Computed values

crystal & symmetry & case & functional & result \\
\hline
W$_{4}$Ta & R$\bar{3}$m & - & r²SCAN & net moment 0.00 μB/atom \\
ZnNi$_{3}$B$_{2}$(11$\bar{3}$) surface & C2/m & NM calculation & r²SCAN & surface energy 1.85 J/m2 \\